compound & system & method & Q_Bader(Ga), mean [e] & Q_Bader(Zn), mean [e] & Q_Bader(Sn), mean [e] & Q_Bader(N), mean [e] \\
\hline
GaN in the flat-layer P6_3/mmc-type hexagonal structure (planarity imposed), with Zn on 16.7% and Sn on 16.7% of cation sites & σ = 0, single SQS configuration, Ga32Zn8Sn8N48 & r²SCAN+rVV10 & 1.69 & 1.13 & 2.13 & -1.67 \\